Formula  Symmetry  Theory  Calculated largest energy gap near the Fermi level [eV]  Calculated energy of the lowest unoccupied state relative to the highest occupied state [eV]
trigonal InGa₆AlN₈  No. 156  r2SCAN+D4  1.327  1.327
Cs2Cd2SPo2  C2/m  optB88-vdW  1.015  1.015